Crystal; Case; Theory; Remark; Result
gas-phase reaction Hf(vinyl)Cl3 → HfCl3 + vinyl; -; PBE0-D3(BJ); -; "Hf-C distance to the leaving ligand in the reactant 2.157 Å; total Wiberg-Mayer bond order to the leaving ligand 0.90; relaxed force constant of the bond that breaks 232 N/m; Bader charge on the leaving ligand in the reactant -0.50 e; electronic dissociation energy to unrelaxed fragments 399 kJ/mol"
amorphous oxide with a metal composition of In:Ga:Zn = 10:1:1; "In atom (bonded to 5 O; 2.09 Å from the defect) at an O vacancy (charge +2; the missing O was bonded to 4 In; nearest metals In at 2.1 Å, In at 2.3 Å, In at 2.7 Å, In at 2.9 Å and In at 3.2 Å)"; HSE06 on r2SCAN geometries; "such values missed their lab check, which had only other elements; a learned potential made the glass"; quadrupole coupling C_Q of ¹¹⁵In 312 MHz
loss of one O atom from adsorbed CCO to the Mo(110) surface, leaving C2* and O*, at an oxygen precoverage of 10.7 atoms per nm²; slab area 1.12 × 10⁻¹⁴ cm² per cell; harmonic transition-state theory on RPBE//rev-vdW-DF2; "the layer rearranges into a higher form than its reference, and a lower one may exist; the layer has a lower arrangement that the search missed; the barrier may be too high, as the path starts above the reactants' lowest state"; log10 of the backward rate constant in s⁻¹ (300 °C, per site at unit coverages) -6.3
ligand exchange [Zr(OH)4(H2O)2] + CH3O3S⁻ + H⁺ → [Zr(CH3O3S)(OH)3(H2O)2] + H2O in water; ligand, in any protonation state: methanesulfonate; r2SCAN-D4/SMD//B3LYP-D4 with no outer waters and a literature proton hydration energy; not checked against measurements, and ωB97M-V/SMD's mean absolute error on binding constants is 8.1 log units; log10 of the equilibrium constant at 25 °C 6.9